Calculated properties

## HfMn (Fd-3m, no. 227), Ta_Hf defect, 1-in-12 replacement
GGA-PBEsol results
D(E) averaged from about 0.4 eV below to about 0.4 eV above EF: 1.218 states/eV per atom
spin polarization near EF: -0.07 %
total magnetic moment per cell: 0.132 μ_B

## TaMoS3Se (Pmc21, no. 26)
HSE06+D3(BJ) results
D(E) averaged from about 0.4 eV below to about 0.4 eV above EF: 0.287 states/eV per atom

## Mn2Rh3Ge (Cmmm, no. 65)
r²SCAN results
D(E) averaged from about 0.4 eV below to about 0.4 eV above EF: 0.286 states/eV per atom
spin polarization near EF: 42.80 %
VRH shear modulus G: 88.96 GPa
Hill-averaged Young's modulus: 230.8 GPa
max. atomic spin moment ms: 4.101 μ_B
polycrystalline Poisson's ratio ν (Hill average): 0.297

## inverse Heusler Mn2CoGe (F-43m), Mg substituting for Mn (next to 4 Ge and 4 Mn), 12.5% Mg
MS-PBEl results
D(E) averaged from about 0.4 eV below to about 0.4 eV above EF: 0.786 states/eV per atom
spin polarization near EF: -27.04 %
total magnetic moment per cell: 25.15 μ_B
max. atomic spin moment ms: 3.027 μ_B

## La4O (R-3m, no. 166)
vdW-DF-C09 results
D(E) averaged from about 0.4 eV below to about 0.4 eV above EF: 1.029 states/eV per atom

## TaNbMoAl9 (Cm), neutral Ta-on-Al antisite (next to 8 Al, 3 Mo and 1 Ta), 36-atom cell
r²SCAN results
D(E) averaged from about 0.4 eV below to about 0.4 eV above EF: 0.312 states/eV per atom
total magnetic moment per cell: 0.000 μ_B
max. atomic spin moment ms: 0.000 μ_B

## MoPd2Au2 (P-3m1, no. 164), neutral O_i defect, 35 atoms per supercell
DFT-LDA results
D(E) averaged from about 0.4 eV below to about 0.4 eV above EF: 0.701 states/eV per atom

## BaMnIrAs2 (I-4m2), neutral Mn-on-Ir antisite, 25-atom cell
mBEEF results
remark: not the ground state
D(E) averaged from about 0.4 eV below to about 0.4 eV above EF: 0.507 states/eV per atom
spin polarization near EF: 24.77 %
total magnetic moment per cell: 19.95 μ_B
max. atomic spin moment ms: 3.940 μ_B